First-principles data

When LiNbTe2 (P63/mmc) is calculated with RPA@r2SCAN, the formation energy is -0.80 eV per atom.

We ran rev-vdW-DF2 on GaAlSb2O8 (P2, no. 3) (remark: doubtful: it includes the strain energy of another functional's geometry) and found that its formation energy is -2.02 eV per atom.

We ran r²SCAN on SrAcGaO4 (I4mm) and found that its formation energy is -2.98 eV per atom.

When AuAgRu4Y6 (I4/mmm, no. 139) is calculated with PBEsol, the formation energy is -0.42 eV per atom.

When BeCd4S4Se (R3m) is calculated with MACE-MPA-0 (machine-learned potential), the formation energy is -0.62 eV per atom.

We ran HSE06 on ZnCoHf (Cmcm, no. 63) and found that its formation energy is -0.15 eV per atom.

When PdMn (P4/mmm, no. 123) is calculated with MACE-MPA-0 (machine-learned potential) (remark: doubtful: it relaxed to a cell whose proportions differ from the given one's by over 8%), the formation energy is -0.24 eV per atom.

When GaInSc2N4 (P2/m, no. 10) is calculated with r²SCAN, the formation energy is -1.06 eV per atom.

We ran SevenNet-0 (machine-learned potential) on YSc3Al4Sn4 (Cm) and found that its formation energy is -0.49 eV per atom.

When SnPb3MgS5 (R3m, no. 160) is calculated with mBEEF, the formation energy is -0.67 eV per atom.

When SnZnPbS3 (P3m1, no. 156) is calculated with PET-OMat-S (machine-learned potential) (remark: doubtful: it relaxed to a cell whose proportions differ from the given one's by over 8%), the formation energy is -0.46 eV per atom.

We ran r²SCAN on AgTi6Te2 (P-62m, no. 189) and found that its formation energy is -0.29 eV per atom.